When a Mn–O defect pair (Mn_Ga–O_N) in wurtzite GaN (charge +1, spin 2, about Cs symmetry, nucleus: Ga with 4 N at 1.94 to 1.95 Å, 3.11 Å from the atom with the most spin, mean of 2 alike) is calculated with PBEsol on HSE06 geometries, the e²qQ/h for ⁶⁹Ga is 5.23 MHz and the spin-up minus spin-down electron count in the atom's Voronoi cell is 0.015 electrons.
When interstitial Al in wurtzite AlN in P63mc (net spin 0 μB at charge +1 and 1 μB at charge 0) is calculated with HSE (remark: such values missed their lab check), the emission linewidth at 0 K for hole capture by the 0 charge state is 0.51 eV.
We ran PBEsol ΔSCF on r2SCAN geometries on a F–Ti defect pair (F_S–Ti_Mo) in 2H-MoS2 (2H polytype, at the measured lattice, charge -1, atom: S with 1 Ti at 2.39 Å and 2 Mo at 2.41 to 2.42 Å, 2.4 Å from the defect) (remark: such values missed their lab check, which had only other elements) and found that its binding-energy shift of the S 2p photoemission peak from its position in the defect-free material is -0.88 eV.
We ran HSE06-D3(BJ) on r2SCAN+rVV10 geometries on single Si atom on free-standing h-BN (monolayer), divacancy (remark: barely checked against measurements) and found that its energy released on binding the free atom at its most stable site is 9.57 eV.
When an O atom (bonded to 1 Ga and 2 Zn; to 1 Ga and 3 Zn without the defect; 3.89 Å from the defect) at an O vacancy (charge 0; the missing O was bonded to 4 Zn; nearest metals Zn at 1.7 Å, Zn at 1.8 Å, Zn at 2.0 Å, Zn at 3.1 Å and Zn at 3.3 Å) in amorphous Ga-Zn mixed oxide with a molar Ga-to-Zn ratio of 1:2 is calculated with LAK on r2SCAN geometries (remark: such values missed their lab check; a learned potential made the glass), the C_Q (e²qQ/h) of ¹⁷O is 3.95 MHz.
When the reaction HCl* → Cl* + H* on Ni-terminated δ-Ni2Si(100) (axes b < a < c) precovered with 5.7 Cl per nm² (surface cell area 1.05 nm²) is calculated with harmonic transition-state theory on RPBE//rev-vdW-DF2, the log₁₀(k_−1/s⁻¹), reverse step, per site with θ = 1 for each reacting adsorbate, T = 300 °C is 8.0.
We ran ωB97M-V//ωB97X-D3(BJ) on the reactant complex of the gas-phase abstraction Cu(Me-amd) + H → Cu(CH3NC(CH3)NCH2) + H2 (doublet; Me-amd: N,N'-dimethylacetamidinate) (remark: not checked against measurements) and found that its relative enthalpy ΔH at 298 K (isolated reactants taken as zero) is -182.3 kJ/mol.
We ran PBEsol on HSE06 geometries on Y on the Zr site in monoclinic ZrO2 in P21/c (q = +1, S = 1, approximate C1 symmetry) (remark: a lower, rearranged state exists) and found that its total spin population on the O atoms is 2.06 electrons, its total spin population on the Y atoms is -0.01 electrons and its total spin population on the Zr atoms is -0.06 electrons.
We ran rev-vdW-DF2 on the band of the bend of OH bonded to Hf and Si (mixed with the Hf-O stretch of OH bonded to Hf; the lower in wavenumber of 2 such; one mode per cell) at the reacting site after the step Hf-O-H* + InMe3 → Hf-O-InMe2* + CH4 (earlier: HfCl4 binds at O-H and loses Cl as HCl, then H2O replaces the grafted group's Cl with OH, releasing HCl (three times)) on α-cristobalite SiO2(101) with 4.9 single silanols per nm² (1.6 nm² cell) (remark: such values missed their lab check in r2SCAN+rVV10; the product may have lower forms; less sure, as it couples to atoms that were held) and found that its vibrational frequency in the harmonic approximation is 538 cm^-1.
We ran ωB97M-V/SMD//B3LYP-D4 on the INT3 species formed when aqueous OH⁻ cleaves the Si-N bond of the silicon nitride cluster model SiF3-NHSiH3 (4 further explicit waters, etchant at 1 mol/L, associative path; at this point: adduct) and found that its Si-N Wiberg bond order (bond to the leaving group) is 0.35, its IAO charge on the central Si atom is 1.96 e, its q_IAO(leaving N) is -0.95 e and its Wiberg bond index of the newly formed Si–O bond is 0.92.
When reacted SiMe2(NMe2)2 (split into C4H10NSi (on Ti), 2 × H (on Ti) and C2H6N (on Ti)) on bare Ti(0001) (coverage 0.84 per nm²) is calculated with r2SCAN on r2SCAN+rVV10 geometries (remark: other products may be lower), the WF after adsorption is 3.32 eV.
We ran r2SCAN+rVV10 on the reaction Y* + 3 F* + HCl(g) → YF2Cl(g) + HF(g) at the added Y atom (originally bonded to 6 F) on YF3(010) with one added YF3 unit (1.66 nm² cell) (remark: this method missed its lab check on which materials etch) and found that its ΔE_overall per atom removed is 3.49 eV.
When Pd on In's site in InAl7N8 in Cm (an ordered alloy) is calculated with DD-RSH-CAM, the shortest Pd–N bond length, q = +2 is 1.93 Å, the Pd displacement from the ideal lattice site, charge state +2 is 0.07 Å, the shortest Pd–N bond length, q = +1 is 1.96 Å, the Pd displacement from the ideal lattice site, charge state +1 is 0.04 Å, the shortest Pd–N bond length, q = 0 is 2.06 Å and the Pd displacement from the ideal lattice site, charge state 0 is 0.00 Å.
We ran PBE0-D3(BJ)/SMD//B3LYP-D4 on the aqueous cleavage of the Si-O bond of Si(OH)3-OB(OH)3⁻ (a cluster model of borosilicate glass) by H2F3⁻ (3 further explicit waters, etchant at 1 mol/L, associative path) (remark: this method missed its lab check; continuum solvation is poor at so high a charge) and found that its relative Gibbs energy of the pre-reactive complex (25 °C, separated reactants as zero) is -7.0 kJ/mol, its G_rel of the 1st TS (forming Si–F bond, 25 °C, zero at separated reactants) is 46.2 kJ/mol, its relative free energy ΔG of the adduct IM1 at 25 °C (separated reactants taken as zero) is 39.9 kJ/mol, its TS2 free energy referenced to the free reactants (H-transfer step, T = 25 °C) is 37.7 kJ/mol, its ΔG of the second intermediate vs. separated reactants (adduct, 25 °C) is 21.0 kJ/mol and its free energy of the third transition state (Si-O bond breaking) with respect to the isolated reactants at 25 °C is 24.8 kJ/mol.
We ran ωB97M-V//r2SCAN+rVV10 on O2 on amorphous Si3N4 (4.3 F and 4.3 NH per nm²) (molecularly adsorbed at 0.86 per nm²) (remark: not checked against measurements; one small patch, and a learned potential made the glass; the surface is metastable, as it has a lower form; at best metastable, as a reacted form is lower in r2SCAN+rVV10) and found that its adsorption energy (negative if bound) is -0.20 eV.
We ran r2SCAN-D4//ωB97X-D3(BJ) on the gas-phase dissociative electron attachment e⁻ + NbCl5(OMe2) → NbCl4(OMe2) + Cl⁻ (remark: not checked against measurements) and found that its thermochemical reaction threshold ΔE(0 K) is -0.48 eV.
We ran HSE06 on r2SCAN+rVV10 geometries on a substrate-free (10-10) slab of 5 cation planes cut from hexagonal La2O3 (space group P-3m1) (indices in the a, b, c = 3.9, 3.9, 6.1 Å setting, adsorbate-free) (remark: not checked against measurements; the k-mesh can miss a band edge) and found that its ionization energy of the surface with the higher vacuum level is 5.58 eV, its depth of the valence band maximum below the lower of the two surface vacuum levels is 5.55 eV, its E_EA on the high-vacuum-level side of the film is 1.47 eV, its E_vac − E_CBM on the side where the vacuum level is lower is 1.44 eV and its calculated electronic band gap (counting any surface states) is 4.1 eV.
We ran r2SCAN on r2SCAN+rVV10 geometries on the adsorbed product of the step O-InMe(dmp)* + H2O → O-In(OH)(dmp)* + CH4 (earlier: InMe2(dmp) binds at O-H and loses Me as CH4; dmp = 3-dimethylaminopropyl) on hydroxylated wurtzite ZnO(0001), with 5.6 bridging OH per nm² (coverage 0.92 per nm²) (remark: the slab has an unscreened polarization field; the product may have lower forms) and found that its vacuum level (VL) shift due to the adsorbate, referenced to the adsorbate-free surface is 0.71 eV.
We ran HSE on Hg on the Mg site in rocksalt MgO (charge +2, spin 1, about Oh symmetry) and found that its total spin population on the Hg atoms is 0.39 electrons, its total spin population on the Mg atoms is -0.01 electrons and its total spin population on the O atoms is 1.62 electrons.
We ran transition-state theory on rev-vdW-DF2//r2SCAN+rVV10 on the etch step (*Ge)SiF3 + HCl(g) → *GeH + SiClF3(g) (HCl breaking the last Si-Ge back bond) on Ge(111), with one H on each top Ge atom (1.25 nm² cell) (remark: r2SCAN+rVV10 missed its lab check on barriers) and found that its log10 reaction rate (s⁻¹ per free site, from gas, 1 Torr, 25 °C) is -18.1, its log10 reaction rate (s⁻¹ per free site, from gas, 1 Torr, 250 °C) is -9.2, its log10 reaction rate (s⁻¹ per free site, from gas, 1 Torr, 600 °C) is -4.3, its log10 of the forward rate constant (s⁻¹) at 25 °C, starting from the adsorbed reactant is -11.6 and its log10 of the forward rate constant (s⁻¹) at 250 °C, starting from the adsorbed reactant is -1.8.
We ran r2SCAN ΔSCF on r2SCAN+rVV10 geometries on a C atom (bonded to 3 H and C; one of 2 alike) of intact adsorbed acetylacetone (enol) on clean anatase-TiO2(101) slab (0.86 nm⁻² coverage) (remark: not checked against measurements) and found that its C 1s binding energy shift referenced to gas-phase 2,4-pentanedione (C bonded to 3 H and C), mean over 2 such atoms is -0.24 eV, its initial-state part of the C 1s shift (relative to C bonded to 3 H and C in gaseous Hacac, a mean over 2 such atoms) is 0.91 eV and its final-state (screening) part of the C 1s shift (relative to C bonded to 3 H and C in gaseous Hacac, a mean over 2 such atoms) is -1.15 eV.
We ran LAK on r2SCAN+rVV10 geometries on 2H-WSe2 (P63/mmc) with Re on 3.12% of the W sites (5.0×10²⁰ cm⁻³) (bulk layered crystal, periodic array of neutral dopants, at the undoped r2SCAN+rVV10 lattice, site symmetry mm2, no spin-orbit coupling) (remark: not checked against measurements; another form is close in energy, and other methods may prefer it; one dopant per cell can't show mixed charge states) and found that its free-carrier-to-dopant ratio n_free/N_dop (carriers in host bands) is 0.00.
We ran harmonic transition-state theory on optB88-vdW//rev-vdW-DF2 on the reaction H2* → 2 H* on Rh(100) (remark: the same calculation in rev-vdW-DF2 missed its lab check on barriers; it probably has a faster way to split; no saddle was found on the path) and found that its lg(k_fwd/s⁻¹) at 200 °C is 12.6, its lg(k_fwd/s⁻¹) at 300 °C is 12.7, its lg(k_fwd/s⁻¹) at 400 °C is 12.8, its log₁₀(k_−1/s⁻¹), reverse step, per site with θ = 1 for each reacting adsorbate, T = 300 °C is 7.8 and its base-10 logarithm of the reactive sticking coefficient at 300 °C is 0.0.
We ran HSE on Cr on the Zn site in zincblende ZnSe (overall spin moment 3 μB when the defect charge is +1, 4 μB when it is 0) (remark: from an extrapolated curve; such barriers missed their lab check, and real ones can be far lower) and found that its electron capture barrier E_b (classical, CCD, initial charge state q = +1) is 1.89 eV and its classical barrier for hole capture at charge state 0 (configuration-coordinate diagram) is 0.01 eV.